DFT results

When a (110)-oriented surface of Y₂MgSe₃ (I4/mmm) (thickness t = 11.2 Å) is calculated with HSE06 hybrid DFT (remark: doubtful: it includes the strain energy of another functional's geometry), the surface energy γ is 0.48 J/m².
When a (112̄0)-oriented surface of In₅N₄P (R3m) (thickness t = 5.4 Å) is calculated with HSE12 (remark: doubtful: it includes the strain energy of another functional's geometry), the surface energy γ is 1.08 J/m².
When a (100)-oriented surface of AlAu₈Pd₂ (C2/m) (thickness t = 20.7 Å) is calculated with EAM (force field), the surface energy γ is 1.37 J/m².
When a (110)-oriented surface of Sn₃PdPt₂La₂Ca (Amm2) (thickness t = 7.9 Å) is calculated with HISS (remark: doubtful: it includes the strain energy of another functional's geometry), the surface energy γ is 1.16 J/m².
When a (110)-oriented surface of Sn₂Pd₂La (C2/m) (thickness t = 13.0 Å) is calculated with DFT (PBEsol), the surface energy γ is 1.18 J/m².
We ran HSE06 hybrid DFT on the (001) surface of RhIn4 (P4/mmm) (6.0 Å film) (remark: doubtful: it includes the strain energy of another functional's geometry) and found that its surface energy γ is 0.68 J/m².
When the (110) surface of TiRh8 (I4/mmm) (17.1 Å film) is calculated with DFT (PBEsol), the surface energy γ is 2.62 J/m².
When a (112̄0)-oriented surface of Ga₂In₂PSb₃ (R3̄m) (thickness t = 4.0 Å) is calculated with DFT (PBEsol), the surface energy γ is 0.38 J/m².
We ran DFT-LDA on the (110) surface of RuPdAs (F-43m) (6.1 Å film) (remark: doubtful: it includes the strain energy of another functional's geometry) and found that its surface energy γ is 1.77 J/m².
We ran PET-MAD-S 1.6 (machine-learned potential) on a (112̄0)-oriented surface of GaIn₃Te₄ (R3̄m) (thickness t = 8.6 Å) and found that its surface energy γ is 0.22 J/m².
We ran PBEsol+D3 on a (100)-oriented surface of In₂BP₃ (I4̄m2) (thickness t = 5.6 Å) (remark: doubtful: it includes the strain energy of another functional's geometry) and found that its surface energy γ is 0.91 J/m².
When a (010)-oriented surface of Co₂RhSc₃Ge₃ (Amm2) (thickness t = 22.1 Å) is calculated with DFT (PBEsol), the surface energy γ is 2.18 J/m².
We ran vdW-DF3-opt2 on a (010)-oriented surface of CaP₄ (P2₁/c) (thickness t = 5.2 Å) (remark: doubtful: it includes the strain energy of another functional's geometry) and found that its surface energy γ is 0.82 J/m².
We ran DFT (PBEsol) on a (112̄0)-oriented surface of MnTiSb (P6₃/mmc) (thickness t = 6.7 Å) (remark: doubtful) and found that its surface energy γ is 1.16 J/m².
We ran HSE06 hybrid DFT on the (100) surface of Ti2RuNiGe2 (Pmn21) (5.7 Å film) (remark: doubtful: it includes the strain energy of another functional's geometry) and found that its surface energy γ is 2.14 J/m².
When a (100)-oriented surface of In₃AuBa (I4mm) (thickness t = 4.7 Å) is calculated with MACE-MPA-0 (machine-learned potential), the surface energy γ is 0.53 J/m².